First-principles data

[GGA-PBEsol] La2Rh4ZnGa3 (P-4m2), neutral Ga vacancy (V_Ga) (5-fold site), periodic cell with 30 atoms: density of states within about 0.4 eV of the Fermi energy = 0.493 states/eV per atom
[GGA-PBEsol] YNpSb2 (P4/mmm), Nb replacing Np (Nb_Np), 1 of 8 replaced (remark: doubtful): total spin moment m_s of the cell = 27.82 μB
[HSE] Pt3Ni(11-20) surface (R-3m), 8.2 Å thin film: calculated E_gap = 0.00 eV
[mBEEF] Tl4C2SeS5 (C2) (remark: doubtful): electron effective mass = 2.26 m_e
[PET-OMat-S (machine-learned potential)] La3FeGa3Ge2 (P31m), neutral H at an interstitial site (H_i), pure-element reservoirs, 27-atom supercell: defect formation enthalpy ΔH_f = -0.21 eV
[r²SCAN] ScBr3 (scandium bromide), Se replacing Br (Se_Br) in a sheet, 16.7% Se doping: CBM depth below vacuum = 6.04 eV
[GGA-PBEsol] Co3Cu4Ni (Pm): density of states within about 0.4 eV of the Fermi energy = 0.987 states/eV per atom, spin polarisation in the vicinity of the Fermi level = -63.04 %, maximum site-projected spin moment = 1.675 μB, mixing enthalpy with respect to P2/m Co3Ni5 and P2/m Co3Cu5 = 16.68 meV per atom
[r²SCAN] Pt3Sn4 (R-3m), neutral Sn vacancy (V_Sn) (7-fold site), periodic cell with 28 atoms: density of states within about 0.4 eV of the Fermi energy = 0.329 states/eV per atom
[SevenNet-l3i5 (machine-learned potential)] Ni6Cu4AlGa (C2/m): average volume per atom = 11.4 Å³ per atom
[HSE06+D3(BJ)] 1T-niobium ditelluride: calculated E_gap = 0.00 eV [experiment: NbTe2 (C2/m): band gap = 0 eV (a metal, no gap)]
[HSE] MgSc2B6, film, in (10-10) orientation,, approximately 14 Å in thickness, {11-20}-oriented in the parent hexagonal frame, zirconium in place of the outermost scandium: density of states within about 0.2 eV of the Fermi energy = 0.181 states/eV per atom
[rVV10] GeAs2Te4 (R-3m), Au replacing Ge (Au_Ge), 1 of 4 replaced: energy of substitution = 0.44 eV